Calculated properties

| Formula | Symmetry | Functional | Remark | Formation energy referenced to the Ibam phases of SiO2 and GeO2 [meV atom⁻¹] |
|---|---|---|---|---|
| SiGeO4 | C2 | MS2 | doubtful: it includes the strain energy of another functional's geometry | 13.19 |
| Si2GeO6 | Ima2 | rigid-ion Morse (force field) | doubtful: the cell and its end members may not have kept one structure | 13.55 |